DFT results

Crystal; Space group; Case; Method; Remark; Result
a-InGaO (In:Ga = 1:2); -; "O atom (bonded to 1 In and 2 Ga; 3.56 Å from the defect) at an O vacancy holding one H (charge +1; as H on metal; the missing O was bonded to 3 Ga; nearest metals Ga at 1.9 Å, Ga at 1.9 Å, Ga at 2.6 Å, In at 3.2 Å and Ga at 3.3 Å)"; DFT-r2SCAN; "such values missed their lab check; a learned potential made the glass"; "¹⁷O NMR quadrupolar coupling parameter C_Q 6.46 MHz; EFG asymmetry parameter η 0.58"
decomposition of adsorbed tetramethylethylenediamine into CH3N(CH3)CH2CHN(CH3)CH3* and H* on Co/Si-terminated CoSi2(110); -; tmeda: tetramethylethylenediamine; rev-vdW-DF2; this method missed its lab check; "ETS − EIS, with the adsorbed reactant as initial state 0.90 eV; apparent activation barrier, referenced to the gas-phase reactant -0.60 eV"
bare GaN(10-10); -; ordered monolayer of the phosphonic acid C12H24F3O3P (R-PO(OH)2 → RPO3H* + H*, R = 12,12,12-trifluorododecyl, H* on a surface anion), 4.06 molecules per nm², 2 per cell; rev-vdW-DF2; "this kind of calculation missed its lab check; such tilts were far too large; protons moved, so the layer isn't quite the equation's product"; mean tilt angle θ of the tails relative to the surface normal 43 deg
HfZrO4; Pc; Sc on Hf's site next to Sr on Hf's site, polar orthorhombic phase, Hf and Zr in alternate (001) planes, charge 0, spin 1/2, about C1 symmetry; DD-PBE0 on HSE06 geometries; a lower, rearranged state exists; "spin population summed over all Hf atoms -0.02 electrons; spin population summed over all O atoms 1.00 electrons; spin population summed over all Sc atoms 0.00 electrons; spin population summed over all Sr atoms 0.02 electrons; spin population summed over all Zr atoms -0.01 electrons"